Relaxed structures from a DFT study of interstitial O near the interface of amorphous HfO2 on monolayer WSe2

They can include metastable forms and reference structures, such as a clean host or a free molecule. Learned potentials proposed many of the starting structures, and made any amorphous part.

A periodic cell (H8Hf50O105Se32W16, charge -2), relaxed in r2SCAN+rVV10:
211
Lattice="13.1978 0 0 0 11.4296 0 0 0 20.1295" pbc="T T T"
Se 8.535 0.585 1.535
Se 6.856 3.432 1.502
Se 10.196 3.432 1.536
Se 5.165 6.299 1.518
Se 8.523 6.332 1.511
Se 11.82 6.304 1.541
Se 6.882 9.186 1.543
Se 1.88 0.577 1.588
Se 5.193 0.608 1.565
Se 11.823 0.594 1.583
Se 0.254 3.433 1.56
Se 3.52 3.404 1.564
Se 1.883 6.31 1.556
Se 0.252 9.167 1.567
Se 3.516 9.195 1.57
Se 10.185 9.18 1.557
W 6.862 5.349 3.146
W 5.211 2.512 3.214
W 8.521 2.499 3.181
W 11.808 2.494 3.243
W 0.243 5.346 3.219
W 3.521 5.329 3.19
W 10.164 5.349 3.186
W 1.899 8.21 3.235
W 5.197 8.227 3.169
W 8.521 8.224 3.199
W 11.81 8.2 3.226
W 3.549 11.074 3.244
W 6.871 11.086 3.205
W 10.166 11.075 3.234
W 1.888 2.479 3.251
W 0.251 11.057 3.266
Se 6.887 3.471 4.831
Se 5.194 6.288 4.772
Se 8.495 6.297 4.831
Se 1.906 0.578 4.932
Se 5.227 0.612 4.887
Se 8.507 0.613 4.881
Se 11.798 0.595 4.925
Se 3.551 3.445 4.891
Se 0.244 3.46 4.91
Se 10.138 3.461 4.874
Se 1.89 6.292 4.874
Se 11.789 6.292 4.89
Se 0.252 9.141 4.919
Se 3.572 9.15 4.892
Se 6.852 9.164 4.854
Se 10.156 9.159 4.893
H 5.473 7.062 6.914
O 5.5 3.416 7.334
H 2.59 5.633 7.424
H 8.509 6.976 7.394
H 0.279 0.335 7.59
O 3.373 6.163 7.641
O 5.952 6.652 7.642
O 0.879 2.057 7.747
O 0.022 10.835 7.731
O 10.866 2.592 7.873
O 8.456 7.694 8.037
O 2.715 9.423 8.186
O 3.996 0.987 8.294
Hf 5.843 1.842 8.513
Hf 4.993 4.925 8.55
O 13.096 5.021 8.464
O 0.97 7.675 8.546
Hf 12.643 3.145 8.632
O 6.073 10.941 8.707
O 7.873 1.591 8.762
O 3.158 3.836 8.984
O 11.88 8.579 8.952
Hf 2.352 1.949 9.056
Hf 0.571 9.643 9.15
O 10.686 6.268 9.208
Hf 2.889 7.544 9.152
Hf 4.033 10.512 9.225
Hf 6.691 7.776 9.313
O 4.817 8.539 9.325
Hf 10.008 8.124 9.446
Hf 9.935 2.088 9.478
Hf 12.742 6.619 9.62
O 2.088 0.024 9.794
O 5.73 3.47 9.796
O 9.777 11.362 9.777
O 8.785 3.804 9.902
O 6.447 5.935 9.889
O 8.171 9.206 9.911
Hf 7.659 11.273 9.975
O 11.864 1.365 10.132
O 0.895 2.994 10.196
O 4.003 5.944 10.21
O 11.354 3.647 10.386
O 5.986 1.239 10.607
O 1.636 6.265 10.593
O 2.203 9.06 10.606
Hf 9.975 5.135 10.931
O 13.057 10.606 10.944
Hf 7.242 3.028 11.029
Hf 2.561 4.372 10.956
O 3.243 2.224 11.084
O 9.022 7.007 11.052
O 13.123 8.053 11.211
O 10.54 9.065 11.274
O 4.252 10.698 11.303
Hf 11.165 11.185 11.291
O 8.473 1.379 11.38
O 11.746 6.013 11.508
O 6.396 7.951 11.499
Hf 12.764 2.699 11.79
Hf 5.371 6.086 11.754
O 7.114 10.465 11.778
Hf 1.767 11.007 11.818
Hf 1.732 7.761 12.137
Hf 8.495 8.784 12.12
O 6.816 4.699 12.18
Hf 4.585 1.355 12.281
O 4.036 4.592 12.344
O 1.064 4.264 12.366
O 3.831 7.805 12.389
O 9.359 3.946 12.504
O 11.255 1.373 12.57
Hf 5.281 9.382 12.552
O 0.808 1.257 12.655
Hf 11.723 7.684 12.697
O 6.469 2.285 12.878
O 9.409 10.659 12.971
O 3.071 0.27 13.232
Hf 7.706 0.547 13.231
O 1.463 9.525 13.164
O 11.989 3.733 13.371
O 9.783 8.09 13.607
O 5.651 11.337 13.563
O 0.472 7.19 13.652
O 7.163 8.881 13.726
O 11.998 9.501 13.749
Hf 7.86 4.065 13.883
O 5.285 6.301 13.925
O 3.77 2.508 13.967
Hf 0.187 5.087 14.107
O 8.046 6.117 14.101
Hf 10.601 2.473 14.162
O 11.496 6.202 14.185
O 8.613 2.106 14.268
Hf 1.977 1.545 14.421
Hf 4.238 4.392 14.417
O 2.643 5.678 14.444
O 4.789 9.03 14.561
O 0.858 3.181 14.841
Hf 10.301 9.984 14.809
O 10.686 0.581 15.04
Hf 6.683 7.419 14.992
O 6.198 4.016 15.062
Hf 0.402 9.336 15.094
O 9.625 4.272 15.225
Hf 9.79 6.457 15.175
Hf 3.529 7.349 15.166
O 7.7 11.261 15.172
O 1.262 11.26 15.396
Hf 5.632 10.713 15.506
O 2.241 8.724 15.778
O 10.242 8.296 16.033
O 11.547 2.647 16.056
O 0.019 5.173 16.123
O 12.019 10.151 16.216
O 5.207 7.038 16.303
O 7.966 6.87 16.433
O 2.36 2.058 16.476
O 6.054 1.187 16.582
O 4.176 4.056 16.556
O 13.184 7.847 16.623
O 6.58 9.316 16.607
O 4.038 11.075 16.771
Hf 8.25 0.837 16.919
Hf 0.263 3.234 16.865
O 9.609 10.692 16.93
Hf 11.452 0.598 16.983
O 8.082 2.925 16.981
Hf 6.152 3.394 17.012
O 2.961 6.567 16.974
Hf 10.11 3.741 17.238
O 10.193 5.873 17.168
Hf 1.939 0.123 17.36
O 0.112 1.182 17.551
Hf 12.415 6.193 17.794
Hf 1.736 7.988 17.783
O 9.978 1.677 17.856
Hf 10.642 9.03 17.863
O 6.457 5.121 18.028
Hf 3.196 3.093 18.089
O 11.929 4.154 18.116
Hf 4.722 6.403 18.124
Hf 8.148 6.407 18.293
O 1.412 9.925 18.285
Hf 5.06 0.508 18.368
O 1.401 3.712 18.401
O 7.296 0.031 18.484
Hf 6.969 9.392 18.527
O 5.213 2.572 18.638
O 8.812 8.414 18.646
O 3.112 1.09 18.782
O 0.831 6.593 18.838
O 11.438 7.59 18.848
O 11.541 10.707 18.758
O 9.004 4.578 18.944
O 6.415 7.454 18.873
O 3.655 8.02 18.883
H 12.458 10.567 19.043
O 3.586 4.977 19.13
H 4.135 8.855 19.129
H 2.663 5.296 19.206
O 5.209 10.112 19.183
H 8.408 3.966 19.396

A periodic cell (H8Hf50O105Se32W16, charge -2), relaxed in r2SCAN+rVV10:
211
Lattice="13.1978 0 0 0 11.4296 0 0 0 20.1295" pbc="T T T"
Se 6.944 3.433 1.532
Se 5.262 6.307 1.528
Se 8.612 6.335 1.53
Se 1.981 0.581 1.611
Se 5.285 0.609 1.6
Se 8.621 0.591 1.557
Se 11.912 0.596 1.591
Se 0.348 3.435 1.575
Se 3.617 3.409 1.582
Se 10.278 3.436 1.554
Se 1.976 6.318 1.566
Se 11.912 6.303 1.563
Se 0.344 9.172 1.58
Se 3.614 9.205 1.588
Se 6.973 9.191 1.556
Se 10.273 9.182 1.568
W 5.302 2.519 3.242
W 8.609 2.503 3.211
W 0.337 5.349 3.233
W 3.615 5.339 3.201
W 6.952 5.355 3.168
W 10.255 5.352 3.206
W 1.991 8.217 3.248
W 5.292 8.231 3.188
W 8.612 8.229 3.217
W 11.9 8.205 3.24
W 6.968 11.085 3.232
W 10.258 11.077 3.249
W 1.982 2.483 3.272
W 11.897 2.497 3.254
W 0.342 11.063 3.279
W 3.641 11.078 3.278
Se 5.285 6.292 4.785
Se 8.588 6.303 4.85
Se 5.331 0.619 4.923
Se 8.606 0.613 4.905
Se 11.889 0.601 4.937
Se 0.333 3.465 4.923
Se 3.641 3.463 4.913
Se 6.974 3.482 4.867
Se 10.235 3.466 4.894
Se 1.98 6.3 4.882
Se 11.883 6.297 4.906
Se 0.342 9.147 4.933
Se 3.663 9.146 4.913
Se 6.946 9.161 4.877
Se 10.249 9.162 4.909
Se 1.989 0.584 4.955
H 5.196 7.103 6.981
H 8.383 7.043 7.359
H 2.534 5.532 7.483
H 0.173 0.332 7.629
O 3.292 6.115 7.639
O 5.796 6.706 7.621
O 5.672 3.342 7.716
O 0.84 2.068 7.755
O 13.064 10.849 7.773
O 10.85 2.539 7.897
O 8.352 7.758 8.008
O 3.916 0.896 8.179
Hf 5.896 1.445 8.173
O 2.517 9.441 8.156
O 13.03 5.027 8.431
O 0.842 7.657 8.532
O 7.925 1.388 8.557
Hf 4.934 4.949 8.646
Hf 12.601 3.159 8.653
O 6.046 10.743 8.66
O 11.767 8.545 8.926
Hf 2.338 1.974 9.027
O 3.081 3.875 8.972
Hf 2.765 7.524 9.108
O 10.576 6.226 9.199
O 4.63 8.545 9.222
Hf 0.454 9.623 9.152
Hf 3.872 10.471 9.204
Hf 6.541 7.885 9.254
Hf 9.91 8.08 9.438
Hf 9.883 2.028 9.482
Hf 12.633 6.6 9.612
O 2.021 0.059 9.783
O 6.532 6.019 9.767
O 9.756 11.295 9.822
O 8.712 3.728 9.912
O 8.109 9.172 9.934
Hf 7.671 11.222 9.932
O 5.863 1.42 10.189
O 0.837 2.977 10.208
O 3.943 6.105 10.219
O 11.741 1.371 10.263
O 11.324 3.681 10.384
O 5.367 3.995 10.386
O 1.556 6.281 10.593
O 2.162 9.084 10.585
Hf 7.047 3.036 10.886
O 12.991 10.636 10.936
Hf 2.522 4.398 10.969
Hf 9.892 5.109 10.95
O 3.149 2.225 11.067
O 8.97 6.995 11.109
O 13.025 8.092 11.166
O 8.346 1.371 11.267
O 10.467 9.047 11.261
O 4.247 10.745 11.265
O 6.162 7.941 11.418
Hf 11.101 11.151 11.393
O 11.658 6.046 11.493
Hf 5.47 5.879 11.628
O 7.017 10.508 11.724
Hf 12.697 2.733 11.819
Hf 1.66 11.099 11.793
O 7.06 4.69 12.126
Hf 1.627 7.802 12.111
Hf 8.436 8.782 12.105
Hf 4.485 1.335 12.227
O 1.019 4.307 12.365
O 3.937 4.671 12.379
O 9.563 3.974 12.612
Hf 5.17 9.367 12.583
O 0.765 1.318 12.682
O 11.241 1.34 12.718
O 6.317 2.195 12.656
Hf 11.632 7.72 12.677
O 3.57 7.996 12.713
O 9.353 10.7 12.916
O 1.288 9.631 13.112
O 3.015 0.278 13.22
Hf 7.646 0.563 13.165
O 12.033 3.723 13.467
O 9.711 8.142 13.613
O 7.06 8.862 13.641
O 11.861 9.611 13.648
O 5.612 11.333 13.584
O 0.405 7.27 13.658
O 5.343 6.28 13.77
O 3.757 2.546 13.912
Hf 7.928 4.144 13.862
O 8.503 2.155 14.126
O 8.083 6.166 14.078
Hf 10.543 2.536 14.189
Hf 0.189 5.136 14.151
O 11.472 6.232 14.172
Hf 1.989 1.608 14.425
Hf 4.244 4.443 14.406
O 2.604 5.687 14.469
O 4.783 9.04 14.643
Hf 10.187 10.069 14.834
O 0.915 3.267 14.903
O 6.226 3.979 14.977
Hf 6.663 7.41 14.963
Hf 0.338 9.485 14.962
Hf 3.451 7.412 15.072
O 7.79 11.158 15.108
Hf 9.797 6.498 15.191
O 10.271 0.719 15.287
O 9.626 4.288 15.258
O 1.294 11.293 15.38
Hf 5.694 10.698 15.505
O 2.027 8.656 15.732
O 10.219 8.356 15.989
O 11.979 10.343 16.018
O 11.57 2.647 16.076
O 13.178 5.256 16.182
O 5.147 6.893 16.16
O 7.959 6.84 16.4
O 6.127 1.166 16.505
O 2.437 2.048 16.457
O 4.218 4.052 16.527
O 6.638 9.238 16.551
Hf 8.373 0.819 16.814
O 4.087 11.05 16.772
O 8.142 2.896 16.924
Hf 0.271 3.277 16.891
O 12.869 8.034 16.901
Hf 6.207 3.393 16.953
O 2.929 6.649 16.96
Hf 11.46 0.624 17.079
O 9.676 10.623 17.115
O 10.211 5.886 17.176
Hf 10.122 3.738 17.269
Hf 2.002 0.15 17.351
O 0.161 1.217 17.542
Hf 1.684 8.022 17.781
Hf 10.875 8.935 17.807
Hf 12.383 6.166 17.947
O 10.014 1.704 17.961
O 6.465 5.119 17.972
Hf 3.261 3.097 18.067
Hf 4.724 6.44 18.055
O 11.938 4.128 18.181
Hf 5.147 0.493 18.331
Hf 8.176 6.417 18.268
O 1.445 9.969 18.301
O 7.35 0.028 18.382
O 1.463 3.728 18.387
Hf 7.1 9.396 18.459
O 5.286 2.563 18.581
O 8.881 8.359 18.597
O 11.787 10.607 18.694
O 3.181 1.098 18.769
O 6.429 7.473 18.804
O 3.656 8.069 18.832
O 9.001 4.569 18.945
O 0.859 6.615 18.879
H 12.735 10.482 18.89
O 11.329 7.474 19.015
O 3.65 4.997 19.099
H 4.158 8.882 19.099
H 2.726 5.306 19.192
O 5.326 10.119 19.168
H 8.393 3.958 19.382

A periodic cell (H8Hf50O105Se32W16), relaxed in r2SCAN+rVV10:
211
Lattice="13.1978 0 0 0 11.4296 0 0 0 20.1295" pbc="T T T"
Se 8.69 0.687 1.543
Se 7.004 3.534 1.535
Se 10.35 3.533 1.544
Se 8.675 6.422 1.525
Se 2.048 0.674 1.618
Se 5.347 0.707 1.6
Se 11.984 0.688 1.581
Se 0.418 3.538 1.574
Se 3.683 3.509 1.606
Se 2.053 6.411 1.596
Se 5.315 6.401 1.558
Se 11.989 6.396 1.567
Se 0.419 9.261 1.585
Se 3.678 9.303 1.609
Se 7.036 9.287 1.558
Se 10.343 9.272 1.56
W 8.682 2.599 3.197
W 11.965 2.593 3.245
W 0.403 5.443 3.246
W 3.688 5.434 3.238
W 10.325 5.446 3.199
W 7.018 5.454 3.178
W 5.358 8.334 3.202
W 8.681 8.322 3.207
W 11.967 8.297 3.239
W 7.04 11.187 3.224
W 10.325 11.171 3.235
W 2.04 2.578 3.273
W 5.369 2.614 3.25
W 2.061 8.316 3.265
W 0.406 11.154 3.277
W 3.71 11.175 3.286
Se 5.368 6.413 4.829
Se 8.664 6.4 4.842
Se 5.408 0.716 4.927
Se 8.681 0.711 4.891
Se 11.95 0.696 4.923
Se 3.692 3.542 4.914
Se 0.39 3.557 4.924
Se 7.056 3.574 4.857
Se 10.302 3.56 4.883
Se 2.041 6.399 4.902
Se 11.943 6.393 4.908
Se 0.403 9.241 4.932
Se 3.734 9.252 4.925
Se 7.024 9.266 4.873
Se 10.314 9.26 4.901
Se 2.053 0.677 4.952
H 2.855 5.652 7.076
H 5.833 6.574 7.055
O 5.426 3.383 7.265
H 8.456 6.995 7.319
H 0.229 0.316 7.454
O 0.044 10.812 7.643
O 0.808 2.083 7.655
O 3.504 5.996 7.705
O 10.915 2.536 7.823
O 6.127 6.223 7.911
O 8.353 7.694 7.981
Hf 5.919 1.661 8.077
O 2.862 9.302 8.089
O 3.977 0.889 8.158
O 7.932 1.302 8.43
O 13.084 5.029 8.526
O 0.99 7.68 8.482
Hf 12.621 3.161 8.641
Hf 4.971 4.635 8.74
Hf 2.304 1.83 8.868
O 11.884 8.64 8.892
O 10.637 6.38 9.006
O 5.977 11.107 8.974
Hf 2.944 7.481 9.062
Hf 0.605 9.643 9.069
O 3.156 3.662 9.153
Hf 9.859 1.992 9.341
Hf 9.962 8.251 9.295
O 4.983 8.444 9.322
Hf 4.029 10.41 9.254
Hf 12.694 6.711 9.544
Hf 6.802 7.435 9.481
O 8.73 3.726 9.6
O 2.015 11.319 9.616
O 5.771 2.821 9.712
O 9.84 11.18 9.706
O 8.061 9.167 9.837
Hf 7.776 11.193 9.884
O 11.708 1.348 10.243
O 0.872 2.855 10.197
O 6.437 5.417 10.213
O 3.999 5.943 10.203
O 11.289 3.659 10.347
O 1.591 6.334 10.539
O 2.263 9.049 10.53
Hf 9.889 5.176 10.581
O 8.755 7.008 10.713
O 3.095 1.456 10.894
Hf 2.309 4.456 10.941
O 13.048 10.615 10.891
Hf 7.254 3.308 11.028
O 8.378 1.44 11.062
O 13.089 8.069 11.16
O 10.45 8.969 11.203
Hf 11.146 11.103 11.332
O 11.527 6.102 11.37
O 4.292 10.651 11.352
O 6.363 7.803 11.584
O 3.288 2.679 11.665
O 7.075 10.472 11.706
Hf 1.706 11.096 11.73
Hf 12.632 2.666 11.799
Hf 5.166 6.038 11.905
O 8.78 4.354 12.097
Hf 1.704 7.802 12.083
Hf 8.426 8.715 12.072
O 6.321 1.86 12.305
O 0.787 4.323 12.293
O 3.789 7.798 12.428
Hf 4.456 1.174 12.478
O 3.607 4.835 12.462
O 0.792 1.294 12.629
O 6.221 4.384 12.565
Hf 11.681 7.667 12.643
Hf 5.259 9.308 12.613
O 11.27 1.24 12.725
O 9.379 10.658 12.884
Hf 7.674 0.488 13.146
O 1.363 9.578 13.088
O 2.937 0.169 13.339
O 11.794 3.706 13.36
O 9.733 8.034 13.499
O 0.458 7.129 13.573
O 11.9 9.546 13.617
O 5.612 11.258 13.636
O 7.134 8.898 13.717
O 8.561 2.239 13.782
Hf 7.832 4.211 13.936
O 3.836 2.398 14.134
Hf 0.053 5.074 14.132
O 7.972 6.209 14.094
O 11.456 6.201 14.142
O 5.201 6.314 14.072
Hf 10.539 2.395 14.248
Hf 4.288 4.339 14.442
Hf 1.937 1.571 14.457
O 4.762 8.98 14.643
O 2.653 5.546 14.694
O 0.74 3.164 14.807
Hf 10.24 10.028 14.796
Hf 0.382 9.484 14.951
O 6.255 3.916 15.122
O 9.598 4.241 15.123
Hf 6.622 7.504 15.103
O 7.714 11.313 15.121
Hf 9.758 6.477 15.152
O 10.224 0.649 15.289
Hf 3.458 7.254 15.297
O 1.265 11.273 15.416
Hf 5.627 10.703 15.581
O 1.975 8.55 15.77
O 10.182 8.33 15.934
O 11.982 10.323 15.97
O 11.524 2.586 16.085
O 13.127 5.189 16.168
O 7.953 6.815 16.445
O 5.174 7.068 16.429
O 2.284 2.096 16.487
O 6.08 1.109 16.648
O 4.24 3.996 16.564
O 6.666 9.313 16.604
O 4.01 11.057 16.814
Hf 8.33 0.751 16.939
O 8.139 2.834 16.881
Hf 0.258 3.22 16.879
O 12.802 7.992 16.963
Hf 11.422 0.554 17.125
Hf 6.212 3.399 17.104
O 10.22 5.806 17.076
O 2.922 6.603 17.13
O 9.662 10.572 17.124
Hf 10.104 3.703 17.256
Hf 1.955 0.154 17.407
O 0.099 1.182 17.591
Hf 10.849 8.851 17.799
Hf 1.625 8.005 17.859
O 9.987 1.656 17.984
Hf 12.358 6.085 17.967
Hf 3.216 3.127 18.097
O 6.459 5.133 18.084
O 11.899 4.051 18.18
Hf 8.184 6.427 18.334
Hf 4.729 6.484 18.264
O 1.383 9.962 18.317
Hf 5.091 0.501 18.422
O 1.418 3.787 18.36
O 7.345 0.031 18.541
O 8.866 8.369 18.589
Hf 7.085 9.414 18.562
O 5.237 2.571 18.678
O 11.773 10.511 18.68
O 3.122 1.129 18.785
O 9.02 4.559 18.922
O 0.791 6.607 18.94
O 6.463 7.487 18.925
H 12.723 10.397 18.883
O 11.192 7.33 18.981
O 3.588 8.093 18.952
O 3.616 4.975 19.167
H 2.693 5.293 19.248
H 4.084 8.925 19.174
O 5.268 10.098 19.173
H 8.49 3.975 19.481

A periodic cell (H8Hf50O105Se32W16), relaxed in r2SCAN+rVV10:
211
Lattice="13.1978 0 0 0 11.4296 0 0 0 20.1295" pbc="T T T"
Se 8.661 6.422 1.538
Se 2.035 0.68 1.642
Se 5.331 0.706 1.63
Se 8.674 0.689 1.565
Se 11.97 0.689 1.603
Se 0.406 3.532 1.602
Se 3.667 3.506 1.625
Se 6.988 3.532 1.553
Se 10.334 3.53 1.566
Se 2.03 6.411 1.601
Se 5.298 6.403 1.564
Se 11.971 6.397 1.577
Se 0.401 9.266 1.602
Se 3.658 9.309 1.618
Se 7.021 9.291 1.568
Se 10.327 9.274 1.575
W 8.663 2.6 3.222
W 3.664 5.437 3.246
W 10.309 5.447 3.215
W 7.002 5.455 3.188
W 5.341 8.34 3.209
W 8.664 8.322 3.221
W 7.03 11.183 3.245
W 2.033 2.579 3.307
W 5.355 2.621 3.272
W 11.949 2.59 3.27
W 0.385 5.445 3.261
W 2.043 8.313 3.276
W 11.951 8.297 3.253
W 0.393 11.156 3.299
W 3.688 11.172 3.311
W 10.311 11.172 3.256
Se 5.344 6.414 4.82
Se 5.397 0.714 4.949
Se 8.669 0.711 4.913
Se 11.937 0.692 4.949
Se 0.375 3.558 4.949
Se 3.69 3.557 4.947
Se 7.038 3.583 4.882
Se 10.287 3.564 4.904
Se 2.023 6.399 4.916
Se 8.646 6.401 4.856
Se 11.927 6.395 4.924
Se 0.387 9.24 4.95
Se 3.714 9.243 4.941
Se 7.007 9.259 4.888
Se 10.298 9.257 4.917
Se 2.034 0.675 4.982
H 5.701 6.815 6.994
H 2.676 5.614 7.347
H 8.458 7.057 7.305
H 0.325 0.357 7.548
O 5.624 3.32 7.573
O 0.922 2.062 7.733
O 3.453 6.101 7.662
O 0.069 10.86 7.709
O 10.967 2.47 7.802
O 6.045 6.414 7.805
Hf 5.968 1.435 7.874
O 8.379 7.744 7.981
O 3.962 0.854 8.134
O 2.749 9.357 8.163
O 7.957 1.261 8.394
O 13.083 5.041 8.441
O 0.985 7.665 8.521
Hf 12.68 3.164 8.594
Hf 4.93 4.823 8.675
O 11.902 8.625 8.91
O 6.017 10.98 8.856
Hf 2.402 1.891 9.017
O 3.106 3.804 9.006
O 10.651 6.361 9.008
Hf 2.909 7.508 9.136
Hf 0.598 9.647 9.106
Hf 4.009 10.446 9.242
Hf 9.919 1.984 9.332
Hf 9.985 8.23 9.32
O 4.905 8.473 9.335
Hf 6.774 7.549 9.437
O 8.718 3.698 9.591
Hf 12.711 6.668 9.555
O 9.84 11.204 9.72
O 2.08 11.405 9.777
O 5.711 1.939 9.941
O 8.111 9.194 9.87
Hf 7.778 11.209 9.88
O 6.415 5.651 10.086
O 0.824 2.914 10.191
O 5.487 3.364 10.204
O 3.961 5.944 10.232
O 11.724 1.329 10.267
O 11.285 3.639 10.286
Hf 9.899 5.164 10.58
O 1.581 6.244 10.581
O 2.227 9.04 10.595
O 8.799 7.013 10.745
O 13.033 10.58 10.918
Hf 2.401 4.343 10.962
O 8.379 1.402 11.114
O 3.127 2.157 11.086
Hf 7.338 3.24 11.057
O 13.095 8.027 11.186
O 10.477 8.972 11.22
O 4.289 10.771 11.3
O 11.543 6.061 11.383
Hf 11.137 11.096 11.352
O 6.365 7.881 11.56
O 7.04 10.512 11.691
Hf 12.643 2.647 11.784
Hf 1.686 11.017 11.804
Hf 5.216 6.074 11.867
O 8.887 4.249 12.108
Hf 1.693 7.739 12.122
Hf 8.432 8.733 12.072
Hf 4.424 1.314 12.323
O 0.894 4.243 12.347
O 3.771 4.667 12.395
O 3.796 7.801 12.418
O 6.33 1.996 12.509
O 6.422 4.551 12.47
O 0.754 1.251 12.644
Hf 5.25 9.378 12.585
O 11.266 1.231 12.736
Hf 11.675 7.649 12.651
O 9.37 10.649 12.883
O 1.367 9.512 13.144
Hf 7.638 0.51 13.154
O 2.976 0.2 13.278
O 11.807 3.705 13.328
O 9.726 8.038 13.511
O 0.434 7.108 13.605
O 5.585 11.288 13.602
O 7.128 8.927 13.703
O 11.903 9.517 13.661
O 8.594 2.22 13.84
O 3.71 2.47 13.944
Hf 7.846 4.191 13.923
O 5.21 6.306 14.041
Hf 0.058 5.043 14.115
O 7.989 6.197 14.096
O 11.445 6.183 14.141
Hf 10.559 2.392 14.249
Hf 1.904 1.536 14.431
Hf 4.258 4.353 14.418
O 2.647 5.591 14.588
O 4.768 8.991 14.61
O 0.716 3.13 14.822
Hf 10.231 10.021 14.786
Hf 0.343 9.403 15.036
O 6.223 3.882 15.054
O 9.621 4.253 15.137
Hf 6.631 7.508 15.064
O 7.708 11.312 15.116
Hf 9.756 6.475 15.152
O 10.24 0.638 15.297
Hf 3.484 7.28 15.254
O 1.246 11.237 15.409
Hf 5.622 10.716 15.536
O 2.048 8.586 15.777
O 10.179 8.333 15.94
O 11.947 10.3 16.026
O 11.52 2.586 16.099
O 13.149 5.179 16.144
O 7.948 6.843 16.43
O 5.188 7.083 16.395
O 2.304 2.072 16.459
O 4.218 3.983 16.527
O 6.07 1.128 16.613
O 6.66 9.324 16.579
O 12.888 8.001 16.84
O 4.016 11.054 16.793
Hf 8.316 0.77 16.923
O 8.13 2.856 16.861
Hf 0.252 3.213 16.88
Hf 6.193 3.384 17.05
Hf 11.41 0.567 17.132
O 10.196 5.83 17.102
O 2.946 6.581 17.081
O 9.62 10.589 17.154
Hf 10.099 3.717 17.253
Hf 1.953 0.139 17.383
O 0.099 1.177 17.582
Hf 1.676 8.002 17.834
Hf 10.817 8.895 17.794
Hf 12.378 6.115 17.903
O 9.971 1.677 17.984
O 6.454 5.125 18.033
Hf 3.216 3.106 18.077
O 11.906 4.089 18.16
Hf 4.74 6.466 18.221
Hf 8.176 6.419 18.306
O 1.391 9.95 18.308
Hf 5.089 0.491 18.393
O 1.423 3.76 18.362
O 7.319 0.044 18.517
Hf 7.088 9.416 18.522
O 5.237 2.565 18.646
O 8.874 8.36 18.597
O 11.749 10.539 18.705
O 3.122 1.114 18.773
O 9.006 4.558 18.925
O 0.806 6.605 18.889
O 11.277 7.398 18.944
O 6.462 7.485 18.9
O 3.609 8.075 18.934
H 12.696 10.417 18.91
O 3.631 4.96 19.145
H 2.708 5.278 19.23
H 4.113 8.907 19.153
O 5.275 10.09 19.162
H 8.461 3.965 19.459
